Calculated properties

PBEsol run on Si₃Ge₂Sn (#8) finished: minimum optical phonon frequency ω_min at the Γ point (imaginary modes negative) = 63.27 1/cm
PET-OMAD-S (machine-learned potential) run on Na₃LuCl₆ (#148) finished: minimum optical phonon frequency ω_min at the Γ point (imaginary modes negative) = 63.79 1/cm
SevenNet-l3i5 (machine-learned potential) run on Au6Ag5Sn (C2/m) finished: minimum optical phonon frequency ω_min at the Γ point (imaginary modes negative) = 34.45 1/cm
PET-MAD-S 1.6 (machine-learned potential) run on Sc₃As₂S (#164) finished: minimum optical phonon frequency ω_min at the Γ point (imaginary modes negative) = 113.7 1/cm
PBEsol run on Cs₂SiH₆ (#225) finished: minimum optical phonon frequency ω_min at the Γ point (imaginary modes negative) = 69.76 1/cm
PET-MAD-S 1.6 (machine-learned potential) run on CdHg₃ZnSe₅ (#44) finished: minimum optical phonon frequency ω_min at the Γ point (imaginary modes negative) = 19.10 1/cm
SevenNet-l3i5 (machine-learned potential) run on Ti₂Nb₃Ru₅ (#12) finished: minimum optical phonon frequency ω_min at the Γ point (imaginary modes negative) = -44.71 1/cm
PET-OMAD-S (machine-learned potential) run on Sc₂Hf₃N₄ (#164) finished: minimum optical phonon frequency ω_min at the Γ point (imaginary modes negative) = 68.26 1/cm
PBEsol run on MgYPdAu (F-43m) finished: minimum optical phonon frequency ω_min at the Γ point (imaginary modes negative) = 66.41 1/cm
PBEsol run on HgP₂ (#33) finished: minimum optical phonon frequency ω_min at the Γ point (imaginary modes negative) = 41.74 1/cm
PBEsol run on PtNiAl₂ (#225) finished: minimum optical phonon frequency ω_min at the Γ point (imaginary modes negative) = 120.8 1/cm
PBEsol run on LaIr₂PdAl₄ (#166) finished: minimum optical phonon frequency ω_min at the Γ point (imaginary modes negative) = 88.59 1/cm
PET-OMat-S (machine-learned potential) run on AcLaS4 (Cm) finished: minimum optical phonon frequency ω_min at the Γ point (imaginary modes negative) = 61.15 1/cm
PBEsol run on Sc₂GaAlN₄ (#12) finished: minimum optical phonon frequency ω_min at the Γ point (imaginary modes negative) = 146.4 1/cm
SevenNet-0 (machine-learned potential) run on OsRuP4 (P2/m) finished: minimum optical phonon frequency ω_min at the Γ point (imaginary modes negative) = 76.96 1/cm
PBEsol run on LaAgF₄ (#123) finished: minimum optical phonon frequency ω_min at the Γ point (imaginary modes negative) = 72.98 1/cm
PBEsol run on Ca4GeS5 (I4) finished: minimum optical phonon frequency ω_min at the Γ point (imaginary modes negative) = 82.32 1/cm
SevenNet-l3i5 (machine-learned potential) run on Li2Ba2ThS5 (C2/m) finished: minimum optical phonon frequency ω_min at the Γ point (imaginary modes negative) = 40.48 1/cm
r2SCAN run on Mn₅Si (#189) finished: minimum optical phonon frequency ω_min at the Γ point (imaginary modes negative) = 159.4 1/cm
r2SCAN run on Fe₅Ni₆Cu (#65) finished: minimum optical phonon frequency ω_min at the Γ point (imaginary modes negative) = 137.5 1/cm
optB88-vdW run on CaSn₂S₃ (#139) finished: minimum optical phonon frequency ω_min at the Γ point (imaginary modes negative) = 55.71 1/cm
PBEsol run on CsPb2F5 (I4/mmm) (remark: doubtful: two programs disagree under PBEsol) finished: minimum optical phonon frequency ω_min at the Γ point (imaginary modes negative) = 46.70 1/cm
MACE-MPA-0 (machine-learned potential) run on Zr₆Al₂P (#189) finished: minimum optical phonon frequency ω_min at the Γ point (imaginary modes negative) = 75.94 1/cm
PBEsol run on CdZn₄S₃Se₂ (#119) finished: minimum optical phonon frequency ω_min at the Γ point (imaginary modes negative) = 39.28 1/cm